First-principles data

r²SCAN predicts that P on In's site near the interface of HfO2 on In-terminated InP(001) (3.6 Å into the InP from interface 1, the upper cation-terminated (001) face of InP against HfO2, at a site bonded to 4 P) (remark: one site in one model; shallow levels aren't counted; includes a wider rearrangement of the stack; its depth differs with its charge) has an equilibrium trap charge state with the Fermi level at Ev of InP of 2 e and a lowest-energy charge state with the Fermi level at the InP CBM of 0.00 e. HSE predicts that phosphorus occupying an indium lattice site near the interface of Al2O3 on In-terminated InP(001) (0.9 Å into the InP from interface 1, the upper cation-terminated (001) face of InP against Al2O3, at a site bonded to 3 O + 2 P) (remark: one site in one model; shallow levels aren't counted) has an equilibrium trap charge state with the Fermi level at Ev of InP of 0.00 e and a lowest-energy charge state with the Fermi level at the InP CBM of -1 e.